First-principles data

We ran GGA-PBEsol on YGa2 (space group P6/mmm, No. 191) (+1.5% uniaxial strain along [0001]) and found that its density of states within about 0.2 eV of the Fermi energy is 0.400 states/eV per atom, its mean carrier speed at the Fermi energy is 6.524 10⁵ m/s and its strain energy per atom is 1.087 meV/atom.

We ran GGA-PBEsol on GaTaCGe (space group P3m1) and found that its density of states within about 0.2 eV of the Fermi energy is 0.422 states/eV per atom.

We ran GGA-PBEsol on BaPd2CTe (space group P4mm, No. 99) (-3% biaxial strain in the (001) plane) and found that its density of states within about 0.2 eV of the Fermi energy is 0.452 states/eV per atom, its strain energy per atom is 14.12 meV/atom and its average of the two in-plane principal stresses (tension taken as positive) is -3.807 GPa.

We ran GGA-PBE on hcp Ir (+1.5% biaxial strain in the (11-20) plane) and found that its density of states within about 0.2 eV of the Fermi energy is 1.255 states/eV per atom, its strain energy per atom is 13.50 meV/atom and its average of the two in-plane principal stresses (tension taken as positive) is 9.537 GPa.